| crystal | space group | case | theory | mean distance from Mg to 3 C neighbours (for the defect's Mg) [Å] | net spin moment [μB] |
|---|---|---|---|---|---|
| 4H-SiC | P63mc | Mg on Si's site next to S on C's site, 4H polytype, charge 0, C3v symmetry | r²SCAN | 2.024 | 0 |